r2SCAN+rVV10 run on bare (0001)-oriented Ru, band of the in-plane vibration of H bonded to three Ru (the higher in wavenumber of 2 such; one mode per cell) at the reacting site before the step C5H5* + H* → CpH (earlier: CpH dissociates at a bond to H), A_cell = 1.0 nm² (remark: not checked against measurements) finished: absolute IR intensity A per cell (E-field perpendicular to the surface) = 0.5 km/mol
HSE06 ΔSCF on r2SCAN geometries run on amorphous indium-gallium oxide (1:1 In:Ga), O atom (neighbours Ga at 1.96 Å (which has 5 O), In at 2.03 Å (4 O), In at 2.16 Å (5 O); 2.79 Å from the defect) at an O vacancy holding one H (charge +1; as H on metal; the missing O was bonded to 1 In and 2 Ga; nearest metals Ga at 1.9 Å, Ga at 1.9 Å, In at 2.4 Å, In at 3.4 Å and Ga at 3.5 Å) (remark: not checked against measurements; a learned potential made the glass; without the cell's charged background, about 0.2 eV higher per unit of positive charge) finished: O 1s core-level shift (CLS) from the mean O binding energy in the pristine film = 0.15 eV